RbCs3Se2 (P-4m2, #115) was studied in r²SCAN+rVV10, where its direction-averaged hole mass mh (harmonic mean) equals 2.010 m_e.
Within hybrid DFT (HSE06), LiSrSeF (P4/nmm, #129) is found to have an effective mass of electrons of 0.46 m_e.